Simulation summary

According to r²SCAN+rVV10, Ca5 P3 [Pnma] has a minimum Ca–P interatomic distance of 2.77 Å. According to r2SCAN, RbVO3 [Pbcm] (at 300 K) has an ω at 50% κph accumulation of 199 cm-1. At the HSE06 level, the Fe interstitial in amorphous ZrO (atomic ratio Zr:O = 33.3:66.7) (average over sites) (remark: this method failed its lab check; a learned potential made the glass) shows a transition level (4+/3+) above Ev of 0.68 eV. According to r2SCAN, YNi3AuB [P6/mmm] has an EFG tensor eigenvalue Vzz for Au of -20.9 ×10²¹ V/m² and an EFG asymmetry parameter η at the Au site of 0.00. According to r2SCAN, Mg2NbPt3 [P4/mmm] has an EFG tensor eigenvalue Vzz for Nb of 0.10 ×10²¹ V/m² and an EFG asymmetry parameter η at the Nb site of 0.00. According to r2SCAN, B36 C1 Mg3 Si9 [R3m] (evaluated at temperature T = 300 K) has an ω at 50% κph accumulation of 269 cm-1. At the HSE06 level, K2RhO3 [P63/mcm] shows a calculated smallest valence-to-conduction band separation at the same k-point of 1.66 eV. According to HSE06+SOC, S3 Sb4 [R-3m] has an intrinsic c-axis thermopower at 300 K of 13 μV K⁻¹, an intrinsic c-axis thermopower at 600 K of -4 μV K⁻¹ and an intrinsic c-axis thermopower at 900 K of -41 μV K⁻¹. At the r2SCAN level, Ba1 Ga1 Sr3 [C2/m] shows a magnitude of the Ga quadrupole coupling constant of 26.8 MHz and a highest Ga NQR frequency of 13.7 MHz. According to GW (G0W0 from r²SCAN), Al1 Cu1 Te4 Zn2 [I-42m] has a calculated band gap of 2.48 eV. At the r2SCAN level, Ag1 Au2 Ba1 Sn1 [I-4m2] shows an EFG tensor eigenvalue Vzz for Au of 19.9 ×10²¹ V/m², an EFG asymmetry parameter η at the Au site of 0.86, a magnitude of the Au quadrupole coupling constant of 263 MHz and a highest Au NQR frequency of 147 MHz. According to r2SCAN, Cd2 O5 U1 [C2/c] has an effective mass of the hole polaron of 10 m_0. At the HSE06+SOC level, HgGeSe [P3m1] shows an intrinsic σ/τ along the a axis at 300 K of 0.051 ×10¹⁸ per Ω m s, an intrinsic σ/τ along the a axis at 600 K of 0.92 ×10¹⁸ per Ω m s and a relaxation-time-normalized electrical conductivity of the undoped crystal parallel to the c axis at 300 K of 0.12 ×10¹⁸ per Ω m s. According to r2SCAN, MnAl10 [Fd-3m] has a Curie point of 502 K, a MFA critical temperature Tc of 664 K, a θCW of 664 K and a total magnon bandwidth W_mag of 244 meV. According to r2SCAN, the 197Au Mössbauer spectrum of HfPdAu [C2/m] has a quadrupole splitting (QS) at the Au site of -1.99 mm/s, an EFG tensor eigenvalue Vzz for Au of -18.6 ×10²¹ V/m² and an EFG asymmetry parameter η at the Au site of 0.21. At the r2SCAN level, Cu2 Hg1 S2 Se2 Si1 [C2] shows a Si a-axis RMS displacement at 298 K of 0.088 Å, an RMS atomic displacement (Si, b axis, 298 K) of 0.088 Å, an rms displacement of Si along c at 298 K of 0.088 Å, a Se a-axis RMS displacement at 298 K of 0.106 Å, an RMS atomic displacement (Se, b axis, 298 K) of 0.100 Å and an rms displacement of Se along c at 298 K of 0.099 Å. According to HSE06+SOC, holes in Rb2Hg2PdBr8 [C2/m] has a Seebeck coefficient α for a doping density of 1e+18/cm³ at 900 K of 766 μV K⁻¹, a Seebeck coefficient α for a doping density of 1e+19/cm³ at 900 K of 567 μV K⁻¹, a Seebeck coefficient α for a doping density of 1e+20/cm³ at 900 K of 369 μV K⁻¹ and a Seebeck coefficient α for a doping density of 1e+21/cm³ at 900 K of 173 μV K⁻¹. At the r²SCAN with HSE06 band edges level, W substituting for Ta in Li7 O6 Ta1 [R3] (growth conditions most conducive to defect formation) shows a defect formation energy at the valence band maximum (q = +1) of -3.13 eV, a defect formation energy at the valence band maximum (q = 0) of 0.89 eV, a defect formation energy at the valence band maximum (q = -1) of 5.76 eV and a defect formation energy at the valence band maximum (q = -2) of 11.69 eV. At the r2SCAN level, Au3 Eu7 [P63mc] shows an EFG tensor eigenvalue Vzz for Au of 13.5 ×10²¹ V/m², an EFG asymmetry parameter η at the Au site of 0.05, a magnitude of the Au quadrupole coupling constant of 178 MHz and a highest Au NQR frequency of 89.2 MHz. According to r2SCAN, the 193Ir nuclear gamma resonance (NGR) spectrum of Ir1 Se1 Si1 [P21/c] has a quadrupole splitting (QS) at the Ir site of 2.25 mm/s, an EFG tensor eigenvalue Vzz for Ir of 14.5 ×10²¹ V/m² and an EFG asymmetry parameter η at the Ir site of 0.22. At the r²SCAN with HSE06 band edges level, an O interstitial in Nb1 O4 Sc1 [Pnc2] (growth conditions most conducive to defect formation) shows a defect formation energy at the valence band maximum (q = +2) of 0.34 eV. According to r²SCAN+SOC, In1 Se1 Te2 [P21/m] (remark: The undoped crystal's own electrons and holes change the coefficient by 10 μV/K or more up to 10²¹ per cm³ at 300 K, up to 10²¹ at 600 K and up to 10²¹ at 900 K, and the second set's often at heavier doping and lower temperature too. Those values, of which some even have their sign reversed, hang on the overlap, and on giving electrons and holes the same relaxation time. r2SCAN can close a real gap) has an intrinsic Seebeck coefficient along the second most conductive axis at 600 K of -1 μV K⁻¹ and an intrinsic Seebeck coefficient along the second most conductive axis at 900 K of -1 μV K⁻¹. At the r2SCAN level, TaN on ZnSe(001) shows a specific interfacial energy of 0.58 J/m^2. According to HSE06, Cu2 F1 O2 [C2/c] has a calculated band gap of 0.89 eV. At the r²SCAN+SOC level, hole carriers in Bi1 In1 S2 [C2/c] (remark: The undoped crystal's own electrons and holes change the coefficient by 10 μV/K or more up to 10²¹ per cm³ at 300 K, up to 10²¹ at 600 K and up to 10²¹ at 900 K, and the second set's often at heavier doping and lower temperature too. Those values, of which some even have their sign reversed, hang on the overlap, and on giving electrons and holes the same relaxation time. r2SCAN can close a real gap. HSE06 gives these bands no gap) shows a Seebeck coefficient α for a doping density of 1e+21/cm³ at 600 K of -8 μV K⁻¹. According to r²SCAN+rVV10, 1L MoTe2/Cu(100) has a shift of the vacuum level caused by the 2D overlayer of -0.350 eV. At the r2SCAN level, Cr5Rh6Al [Immm] shows a hull distance of 35 meV atom⁻¹. At the r²SCAN with HSE06 band edges level, a Zn interstitial in LiNbO3-type ZnGeO3 [R3c] (growth conditions most conducive to defect formation) (remark: further charges may be stable) shows a defect formation energy at the valence band maximum (q = +2) of -2.30 eV. According to r2SCAN, Ca5(PO4)3F [P63/m] (at 300 K) has a κph of 1.6 W m-1 K-1, a lattice thermal conductivity without isotope scattering of 1.6 W m-1 K-1, a lattice thermal conductivity κL for 100 nm grains of 1.5 W m-1 K-1, a thermal diffusivity of the lattice of 0.68 mm²/s and a heat-capacity-weighted relative anharmonic linewidth (% of phonon frequency) of 4.6. Experiment gives Ca5(PO4)3F (P63/m) a thermal conductivity of 2 W/(m K) (fluorapatite). At the r²SCAN with HSE06 band edges level, Fe substituting for Hf in Hf2 N2 O1 [P1] (Wyckoff site 1a, (x, y, z) = (0.53, 0.76, 0.72), atomic chemical potentials minimizing the defect formation energy) (remark: further charges may be stable) shows a defect formation energy at the valence band maximum (q = +2) of 3.77 eV, a defect formation energy at the valence band maximum (q = +1) of 3.10 eV, a defect formation energy at the valence band maximum (q = 0) of 3.50 eV, a defect formation energy at the valence band maximum (q = -1) of 4.45 eV, a defect formation energy at the valence band maximum (q = -2) of 6.61 eV and a defect formation energy at the valence band maximum (q = -3) of 9.99 eV. According to r²SCAN+SOC, Ba2 F6 Mn1 [I4/mmm] has an orbital moment μL of Mn for spins parallel to the c axis of 0.002 μB and an orbital magnetic moment of manganese with spins along [110] of 0.002 μB. At the r²SCAN with HSE06 band edges level, Si substituting for vanadium in Bi1 Ca2 O6 V1 [Cmc21] (growth conditions most conducive to defect formation) (remark: further charges may be stable) shows a defect formation energy at the valence band maximum (q = 0) of 1.18 eV and a defect formation energy at the valence band maximum (q = -1) of 1.94 eV.